DFT results

We ran rVV10 on monoclinic NiTa2Se6 (C2/m, no. 12) (at 1 GPa) and found that its mean density of states in a window of roughly ±0.2 eV centred on EF is 0.201 states/eV per atom.

We ran r2SCAN on trigonal RbCoCrF6 (P312, no. 149) and found that its formation energy is -2.78 eV/atom.

When hexagonal BaMgNH (P63mc, no. 186) is calculated with r2SCAN, the electron band mass is 2.15 m_e.

When hexagonal ordered Cu5Al0.5In0.5 (P-62m, no. 189) is calculated with LDA, the V/N is 11.9 Å³/atom.

We ran PET-OMAD-S (machine-learned potential) on C15b MgLaNi4 (+1.5% biaxial strain parallel to (001)) and found that its strain-induced change in total energy is 2.998 meV atom⁻¹ and its average in-plane normal stress (+ tensile, − compressive) is 2.149 GPa.

We ran SevenNet-l3i5 (machine-learned potential) on trigonal YCuS2 (P3m1, no. 156) and found that its bulk modulus is 76 GPa.

We ran PBEsol on tetragonal UBiTe (P4/nmm, no. 129) (+1% biaxial strain parallel to (001)) and found that its lattice parameter a is 4.387 Å, its c lattice constant is 8.882 Å, its mass density is 11.16 g/cm3, its nearest-neighbor distance averaged over all atoms is 3.117 Å, its shortest Te–neighbor distance in the first coordination shell is 3.124 Å and its distance from tellurium to the furthest atom in its first coordination sphere is 3.174 Å. Experiment gives unstrained UBiTe (ZrSiS type, P4/nmm) a = 4.434, c = 9.157 Å.

When orthorhombic Ti2Co7 (Fmmm, no. 69) is calculated with BEEF-vdW, the net magnetic moment μ is 0.87 Bohr magnetons per atom.

When Fe3C2 (Cmcm) is calculated with r2SCAN (remark: doubtful), the net magnetic moment μ is 0.75 Bohr magnetons per atom.

When tetragonal Mg4MnPd5 (P4/mmm, no. 123) is calculated with SevenNet-l3i5 (machine-learned potential) (remark: not the ground state), the bulk modulus is 120 GPa.

When rhombohedral NaYSSe (R3m, no. 160) (applied [0001]–[1-100] shear of +3%) is calculated with r2SCAN, the median optical excitation energy is 6.249 eV, the strain-induced change in total energy is 1.788 meV atom⁻¹ and the τ_shear is 0.820 GPa.

When tetragonal BaZn3Si (P4/nmm, no. 129) is calculated with r2SCAN, the V/N is 21.3 Å³/atom.